{"compound": "Mg2CoPd", "space_group": "Fm-3m", "method": "r²SCAN", "net magnetization [μB per atom]": 0.00}
{"compound": "La4AsO2", "space_group": "P-3", "method": "r²SCAN+rVV10", "maximum local magnetic moment [μ_B]": 0.25, "saturation magnetisation μ_0M_s [T]": 0.00, "magnitude of the spin polarisation P at the Fermi energy [%]": 0.00, "FM stabilisation energy against the most favourable competing order [meV per magnetic atom]": -20}
{"compound": "cubic Nb3Al3C", "space_group": "Fd-3m", "method": "r²SCAN+DMFT at 600 K with a fixed double counting, paramagnetic", "energy gap from paramagnetic DMFT [eV]": 0.0, "m*/m_DFT from DMFT": 1.10, "electronic specific heat coefficient γ per formula unit from dynamical mean-field theory [mJ/(mol K²)]": 6.5, "max. local √⟨m_z²⟩ (DMFT) [μ_B]": 1.70, "largest persistent on-site moment along one axis in the paramagnetic DMFT solution [μ_B]": 0.00}
{"compound": "triclinic BiAlSe2F4", "space_group": "P1", "method": "r²SCAN+rVV10", "formation energy [eV atom⁻¹]": -2.42}
{"compound": "monoclinic La3ScGe3", "space_group": "Cc", "method": "r²SCAN", "mean atomic volume [Å3/atom]": 26.6}
{"compound": "monoclinic LaTi3O6", "space_group": "P2_1/c", "method": "r²SCAN+U", "density [g cm⁻³]": 5.20, "energy above the convex hull of competing phases [meV per atom]": 20}
{"compound": "monoclinic AgInZrTe4", "space_group": "Pm", "method": "r²SCAN+rVV10", "net magnetization [μB per atom]": 0.00}
{"compound": "cubic LiMnCoGe", "space_group": "F-43m", "system": "(110)-oriented surface", "method": "r²SCAN", "workfunction [eV]": 3.37}
{"compound": "orthorhombic RaOs2O6", "space_group": "P2_12_12_1", "method": "r²SCAN", "density [g cm⁻³]": 9.37, "energy above the convex hull of competing phases [meV per atom]": 14, "cohesive energy of the solid [eV atom⁻¹]": 5.51}
{"compound": "orthorhombic LaYC2", "space_group": "Pmn2_1", "method": "r²SCAN", "remark": "the magnetic order is undecided", "maximum local magnetic moment [μ_B]": 0.02, "saturation magnetisation μ_0M_s [T]": 0.02, "magnitude of the spin polarisation P at the Fermi energy [%]": 15}
{"compound": "monoclinic Nb3N2", "space_group": "C2/m", "method": "r²SCAN", "net magnetization [μB per atom]": 0.00}
{"compound": "VSb2Se6", "space_group": "P-31m", "method": "r²SCAN+rVV10", "net magnetization [μB per atom]": 0.00}
{"compound": "rhombohedral NbCr2C2", "space_group": "R-3m", "system": "double counting: fixed, bands: pbesol, kelvin: 600", "method": "PBEsol+DMFT at 600 K with a fixed double counting, paramagnetic", "energy gap from paramagnetic DMFT [eV]": 0.0, "m*/m_DFT from DMFT": 2.25, "electronic specific heat coefficient γ per formula unit from dynamical mean-field theory [mJ/(mol K²)]": 29.8, "largest persistent on-site moment along one axis in the paramagnetic DMFT solution [μ_B]": 1.11, "max. local √⟨m_z²⟩ (DMFT) [μ_B]": 2.28}
{"compound": "cubic PdPtCu2", "space_group": "Fm-3m", "method": "r²SCAN", "mean atomic volume [Å3/atom]": 13.3}
{"compound": "ZrTi3Mn6Si2", "space_group": "P3m1", "method": "r²SCAN", "shear elastic modulus [GPa]": 99, "Young's modulus (Y) [GPa]": 225}
{"compound": "orthorhombic LiLu2TaO6", "space_group": "Pmn2_1", "method": "r²SCAN", "formation energy [eV atom⁻¹]": -3.41}
{"compound": "triclinic Si3S7", "space_group": "P1", "method": "r²SCAN+rVV10", "theoretical minimum direct energy gap [eV]": 2.87}
{"compound": "cubic AgInS2", "space_group": "Fd-3m", "method": "r²SCAN", "shear elastic modulus [GPa]": 29, "Young's modulus (Y) [GPa]": 78}
{"compound": "Ti5Mn2Pd3", "space_group": "R-3m", "method": "r²SCAN", "density [g cm⁻³]": 7.27, "energy above the convex hull of competing phases [meV per atom]": 115, "cohesive energy of the solid [eV atom⁻¹]": 4.53, "DOS(EF) [per eV per atom]": 1.06}
{"compound": "orthorhombic CaRu2O6", "space_group": "Pnma", "method": "r²SCAN", "maximum local magnetic moment [μ_B]": 1.26, "saturation magnetisation μ_0M_s [T]": 0.00}
{"compound": "cubic Sc16RuGa6Al9", "space_group": "Fm-3m", "method": "r²SCAN, at 300 K with vibrations", "vibrationally corrected r²SCAN volume at room temperature [Å3/atom]": 19.00}
{"compound": "cubic Sc2TiAl", "space_group": "Fm-3m", "method": "r²SCAN", "mean atomic volume [Å3/atom]": 20.5}
{"compound": "monoclinic Y2VMoO6", "space_group": "P2_1/c", "method": "HSE", "maximum local magnetic moment [μ_B]": 1.60, "saturation magnetisation μ_0M_s [T]": 0.00, "FM stabilisation energy against the most favourable competing order [meV per magnetic atom]": -31}
{"compound": "Y2NbS5", "space_group": "P1", "method": "r²SCAN+rVV10", "remark": "the magnetic order is undecided", "maximum local magnetic moment [μ_B]": 0.61, "saturation magnetisation μ_0M_s [T]": 0.00, "magnitude of the spin polarisation P at the Fermi energy [%]": 0.00, "FM stabilisation energy against the most favourable competing order [meV per magnetic atom]": -2}